First-principles data

MgCu<sub>4</sub>In intermetallic in F-43m, #216 by r2SCAN → crystallographic density D<sub>x</sub> 7.68 g/cm3, decomposition energy (negative if stable) -26 meV per atom, cohesive energy 3.41 eV atom⁻¹, density of states at the Fermi level 0.42 per eV per atom
barium scandium oxide Ba<sub>2</sub>Sc<sub>2</sub>O<sub>5</sub> in Ima2, #46 by r2SCAN → crystallographic density D<sub>x</sub> 5.03 g/cm3, decomposition energy (negative if stable) 33 meV per atom, cohesive energy 6.32 eV atom⁻¹
lithium magnesium scandium oxide LiMg<sub>8</sub>ScO<sub>10</sub> in Cmmm, #65 by r2SCAN → E<sub>form</sub> -3.0 eV atom⁻¹
Pd/Pd(100) (T = 350 K, F = 0.05 ML/s) by PBE barriers and bonds in kinetic Monte Carlo → log₁₀ of the surface density of islands in 1/cm² 13.03, fraction of the seed layer still exposed at 1 ML 14.7 %
Au<sub>3</sub>I<sub>2</sub>Cl in Cmme, #67 by r2SCAN+rVV10 → atomic volume 30 Å³ per atom
Si(NH)–S–Si dimer terminated by HO (left) and OH (right) under −1% strain by r2SCAN ΔSCF with a full core hole → O 1s CLS 0.55 eV, Si 2p chemical shift for the left atom 1.53 eV, ΔBE(Si 2p, right atom) 1.41 eV
lithium beryllium oxide Li<sub>2</sub>BeO<sub>2</sub> in I-42d, #122 by r2SCAN → modulus of rigidity (G) 82 GPa, elastic modulus (E) 197 GPa
lithium calcium fluoride LiCaF<sub>3</sub> in R3c, #161 by r2SCAN → net magnetization 0.0 Bohr magnetons per atom